gas-phase ligand exchange Ta(N(CH3)2)5 + BH3 → TaH(N(CH3)2)4 + BH2N(CH3)2 / PW6B95-D3(BJ)//ωB97X-D3(BJ) (remark: not checked against measurements) / ΔrH(298 K): -101.5 kJ/mol
wurtzite AlN with In on 12.5% of the cation sites and Y on 12.5% of the cation sites, stress-free, one quasi-random Al36In6Y6N48 cell, lowest unconstrained path found for polarization reversal in 48 formula units / LDA (remark: not checked against measurements) / energy barrier to polarisation reversal, ΔEb: 81.6 meV per formula unit
tungsten disilicide (WSi2), surface step with line direction [1-11] on the (110) plane, C11b structure, unreconstructed single-layer step on the vicinal (4 3 -1) surface, 13.7 Å terraces, second-lowest-energy edge termination (PBEsol, midway chemical potentials), least-coordinated atom Si with 5 neighbours, 1 excess Si atom per period relative to bulk plus terraces, for the Si atom with 5 neighbours within 3.13 Å / PBEsol / displacement u⊥ from the bulk lattice site (normal to the vicinal plane, positive outwards): 0.14 Å / mean signed deviation of bond lengths from their bulk values: 1.4 %
rutile (titanium dioxide), Co-on-Ti substitution, total magnetic moment 3 μB for q = +2 and 2 μB for q = +1 / DD-r2SCAN (remark: the same atoms are lower as another defect; one charge is never the lowest (negative U); the carrier changes its orbital on the way; depends on the cell's size; the host also self-traps holes; from an extrapolated curve; such barriers missed their lab check, and real ones can be far lower) / ΔEb for hole capture, q = +1 (classical, from potential energy curves along the configuration coordinate): 0.05 eV / Marcus-theory energy barrier to hole capture, initial charge +1: 0.05 eV
amorphous Ga-Zn oxide (Ga:Zn = 5:1), O atom (bonded to 3 Ga; 3.86 Å from the defect) (the lower in coupling of 2 such) at an O vacancy (charge 0; the missing O was bonded to 3 Ga; nearest metals Ga at 1.5 Å, Ga at 1.7 Å, Ga at 2.9 Å, Ga at 3.0 Å and Zn at 3.5 Å) / HSE06 on r2SCAN geometries (remark: such values missed their lab check; a learned potential made the glass) / ¹⁷O quadrupole coupling constant (C_Q): 4.90 MHz
hydroxylated monoclinic HfO2(-111) with 2.3×10¹⁴ cm⁻² terminal and 2.3×10¹⁴ cm⁻² bridging OH groups, reaction O-H* + Cu(hfac)(vtms) → O-Cu(vtms)* + Hhfac (first ligand exchange; vtms = vinyltrimethylsilane), cell cross-section 1.31 nm² parallel to the surface / rev-vdW-DF2//r2SCAN+rVV10 (remark: r2SCAN+rVV10 missed its lab check on barriers; a higher saddle may lie on the way; a lower path may exist) / TS energy vs. separated reactants: 0.26 eV / activation energy of the reverse reaction starting from the adsorbed products: 0.03 eV
amorphous In-Ga oxide (In:Ga = 1:2), Ga atom (bonded to 4 O at 1.84 to 1.93 Å), defect-free, quenched sample 6 / HSE06 on r2SCAN geometries (remark: such values missed their lab check; a learned potential made the glass) / ⁷¹Ga quadrupole coupling constant (C_Q): 21.7 MHz
the gas-phase abstraction Co(EtCp)2 + OH → Co(cyclo[C(CHCH3)CHCHCHCH])(EtCp) + H2O / ωB97M-V//ωB97X-D3(BJ) (remark: this method missed its lab check on transition metals' reaction enthalpies) / ΔrH(298 K): -127.7 kJ/mol / reaction Gibbs free energy (T = 100 °C, p = 1 bar): -135.2 kJ/mol / reaction Gibbs free energy (T = 200 °C, p = 1 bar): -136.6 kJ/mol / reaction Gibbs free energy (T = 300 °C, p = 1 bar): -137.9 kJ/mol / reaction Gibbs free energy (T = 400 °C, p = 1 bar): -139.1 kJ/mol
reduction half-reaction [WOF3(OH)(H2O)] + H⁺ + e⁻ ⇌ [WOF3(H2O)2] in aqueous solution / PBE0-D3(BJ)/SMD//B3LYP-D4 with 12 explicit outer waters (remark: the method's mean absolute error on like measurements is 0.19 V) / standard-state reduction potential referenced to SHE: -0.44 V
bare Pt(111), ordered monolayer of the alkyne C6H10 (R-C≡CH → RCC* + ½ H2, R = butyl), 3.75 molecules per nm², 1 per cell / BEEF-vdW on rev-vdW-DF2 geometries (remark: this kind of calculation missed its lab check; such changes were mostly too negative) / work function change upon coating: -2.17 eV
hexagonal tantalum nitride (TaN) (P-6m2, #187), vacancy-mediated migration of Os, on the N sublattice, in a pair with one N vacancy / PBEsol on r2SCAN geometries (remark: the same calculation in r2SCAN missed its lab check; may not be converged with the cell's size) / Ea for diffusion at constant cv: 1.31 eV
Ga2O3 (amorphous), O atom (bonded to 3 Ga; 2.77 Å from the defect) at an O vacancy holding one H (charge -1; as H on metal; the missing O was bonded to 3 Ga; nearest metals Ga at 1.6 Å, Ga at 1.9 Å, Ga at 2.1 Å, Ga at 3.2 Å and Ga at 3.4 Å) / HSE06 on r2SCAN geometries (remark: such values missed their lab check; a learned potential made the glass; metals trap two of the electrons) / ¹⁷O quadrupole coupling constant (C_Q): 6.46 MHz
Ge interstitial near the interface between HfO2/SiO2 and Si0.75Ge0.25(001) strained to Si, 0.3 Å into the Si0.75Ge0.25 from interface 4, the lower (001) face of Si0.75Ge0.25 against SiO2, bonded to 3 Ge + 2 Si at charge +2, bonded to 1 Ge + 1 H + 1 Si at charge -1 / HISS (remark: one site in one model; a metastable level in HSE06; the same calculation in HSE06 missed its lab check) / energy of the +2/+1 transition level relative to the valence-band edge of Si0.75Ge0.25: 0.00 eV
amorphous In-Ga-Zn oxide (In:Ga:Zn = 3:2:1), O atom (bonded to 1 In, 1 Ga and 1 Zn; 2.70 Å from the defect) at an O vacancy holding one H (charge +1; as H on metal; the missing O was bonded to 1 In, 2 Ga and 1 Zn; nearest metals Ga at 1.8 Å, In at 2.0 Å, Ga at 2.6 Å, Zn at 3.1 Å and Ga at 3.2 Å) / LAK on r2SCAN geometries (remark: such values missed their lab check; a learned potential made the glass) / ¹⁷O quadrupole coupling constant (C_Q): 5.29 MHz
InP (space group F-43m) doped with Hg to 1.2×10²¹ cm⁻³ (6.25% substitution of In), neutral dopant repeated periodically, cell clamped at the dopant-free r2SCAN+rVV10 lattice, SO coupling ignored / HSE06 on r2SCAN geometries (remark: this method missed its lab check) / increase in the optical absorption threshold energy: 0.363 eV / hole conductivity effective mass: 0.511 m_e / unscreened plasma energy ħω_p: 1.82 eV
a regular C-O bond near the interface of SiO2 on 4H-SiC(1-100), 0.4 Å into the amorphous SiO2 from interface 1, total charge 0, reaction: C-O + HF → C-F + H-O / HSE06 + transition-state theory with a kT/h prefactor (remark: one path at one site in one model; may include a change elsewhere in the stack; not checked against measurements) / lg(kf/s⁻¹), ZPE-corrected, at 125 °C: -14.2 / lg(kf/s⁻¹), ZPE-corrected, at 400 °C: -2.9 / base-10 logarithm of the reverse rate constant (s⁻¹) including zero-point energy at 125 °C: 0.9 / base-10 logarithm of the reverse rate constant (s⁻¹) including zero-point energy at 400 °C: 6.0